A surface Cu atom (bonded to 8 Cu, and to O of the adsorbate; 0.1 Å above the adsorbate-free surface's top heavy atom; one of 2 alike) beside intact adsorbed H2O2 on adsorbate-free Cu(100) (at a coverage of 0.99/nm²) was studied in r2SCAN ΔSCF on r2SCAN+rVV10 geometries (remark: at best metastable, as a reacted form is lower), where its Cu 2p3/2 binding energy (referenced to the Fermi level, calibrated to one measured line) equals 932.41 eV, its Cu 2p3/2 binding energy shift relative to the substrate peak equals -0.39 eV, its Cu 2p3/2 CLS in the initial-state approximation, relative to the substrate peak equals -0.60 eV and its Cu 2p3/2 final-state shift vs. the substrate line equals 0.21 eV.